[r2SCAN] cubic La6Zn23Ge (Fm-3m): occupation n_4s per Ge atom = 1.3, normalized first moment of the occupied Ge 4s projected density of states about EF = -7.38 eV, occupation n_4p per Ge atom = 3.0, normalized first moment of the occupied Ge 4p projected density of states about EF = -1.22 eV
[r2SCAN] orthorhombic Sr4RhTaO8 (Cmmm): elastic constant C11 = 239 GPa, elastic constant C12 = 71.8 GPa, elastic constant C13 = 126 GPa, elastic constant C22 = 262 GPa, elastic constant C23 = 71.4 GPa, elastic constant C33 = 238 GPa
[r²SCAN+rVV10] monoclinic C6H6Br3N (P2_1/m): n-type DOS effective mass = 3.7 m_0, effective DOS Nc (T = 300 K) = 1.8e+20 per cm³, energy of the next conduction band above the lowest one = 0.28 eV, effective mass (holes) = 2.5 m_0, hole density-of-states effective mass = 2.8 m_0, hole effective density of states (Nv) at 300 K = 1.2e+20 per cm³
[r2SCAN] monoclinic LaGa2Al3 (C2/m): mean atoms-in-molecules (AIM) charge on La = 1.39 e, mean atoms-in-molecules (AIM) charge on Ga = -1.56 e, mean atoms-in-molecules (AIM) charge on Al = 0.58 e